BaVBiO$_6$ (P312, #149) by GGA-PBEsol => lowest zone-center optical phonon frequency (negative if imaginary) -72.15 1/cm
Mg$_4$P$_6$As$_{12}$S (I-43m, #217) by GGA-PBEsol => lowest zone-center optical phonon frequency (negative if imaginary) -59.84 1/cm
ordered FrBa$_{0.5}$Sr$_{0.5}$F$_3$ (Fm-3m, #225), ε$_{biax}$ = +2% in the (111) plane, all other strains zero by PET-MAD-S 1.6 (machine-learned potential) => lowest zone-center optical phonon frequency (negative if imaginary) -34.31 1/cm
Ba$_3$NiO$_4$ (R-3c, #167), uniaxial strain ∥ [11-20]: -2.4% by GGA-PBEsol => lowest zone-center optical phonon frequency (negative if imaginary) 56.53 1/cm